Computed values

We ran r²SCAN on a neutral Sn-on-Te antisite defect (SnTe) in rhombohedral SnSb<sub>2</sub>S<sub>2</sub>Te<sub>2</sub> in R-3m (28-atom simulation cell) and found that its mean radial displacement of the defect's first coordination shell (positive outward) is -0.154 Å and its greatest distance moved by any host atom is 0.513 Å.

We ran PBE on a neutral In-on-Ga antisite in InGaMgO4 in R3m (28-atom cell) and found that its mean radial displacement of the defect's first coordination shell (positive outward) is 0.126 Å and its greatest distance moved by any host atom is 0.135 Å.

We ran PBE on a neutral Ru-on-Ti antisite defect (RuTi) in cubic TiNbRu<sub>2</sub> in Fm-3m (32-atom simulation cell) and found that its mean radial displacement of the defect's first coordination shell (positive outward) is 0.123 Å and its greatest distance moved by any host atom is 0.152 Å.

We ran PBE on a neutral N-on-Al antisite defect (NAl) in trigonal YAl<sub>2</sub>N<sub>3</sub> in P-3m1 (24-atom simulation cell) and found that its mean radial displacement of the defect's first coordination shell (positive outward) is -0.024 Å and its greatest distance moved by any host atom is 0.240 Å.

We ran PBE on a neutral Cs vacancy defect (VCs) in rhombohedral Cs<sub>2</sub>O in R-3m (36-atom simulation cell) and found that its mean radial displacement of the defect's first coordination shell (positive outward) is 0.396 Å and its greatest distance moved by any host atom is 0.458 Å.

We ran PBE on a neutral Si vacancy in TiTaSi2 in R-3m (28-atom cell) and found that its mean radial displacement of the defect's first coordination shell (positive outward) is 0.033 Å and its greatest distance moved by any host atom is 0.045 Å.

We ran PBEsol on a neutral Li vacancy defect (VLi) in orthorhombic LiCl in Immm (-2% biaxial strain in the (110) plane, 32-atom supercell) and found that its mean radial displacement of the defect's first coordination shell (positive outward) is 0.053 Å and its greatest distance moved by any host atom is 0.084 Å.

When a neutral C vacancy defect (VC) (next to 3 Si) in hexagonal GeSiC<sub>2</sub> in P-6m2 (36-atom simulation cell) is calculated with r²SCAN+rVV10, the mean radial displacement of the defect's first coordination shell (positive outward) is -0.012 Å and the greatest distance moved by any host atom is 0.049 Å.

We ran r²SCAN on a neutral Se vacancy (site 1 of 3) in Sn4Se5S3 in Cm (24-atom cell) and found that its mean radial displacement of the defect's first coordination shell (positive outward) is 0.051 Å and its greatest distance moved by any host atom is 0.559 Å.

We ran PBEsol on a neutral Al-on-In antisite (site 1 of 2) in In2Ga3AlAs6 in Pm (24-atom cell) and found that its mean radial displacement of the defect's first coordination shell (positive outward) is -0.114 Å and its greatest distance moved by any host atom is 0.138 Å.

When a neutral Pd vacancy in Fe2PtPd in I4/mmm (32-atom cell) is calculated with PBEsol, the mean radial displacement of the defect's first coordination shell (positive outward) is -0.041 Å and the greatest distance moved by any host atom is 0.053 Å.

When a neutral Hf vacancy in Hf2CN in R-3m (52-atom cell) is calculated with PBEsol, the mean radial displacement of the defect's first coordination shell (positive outward) is 0.096 Å and the greatest distance moved by any host atom is 0.114 Å.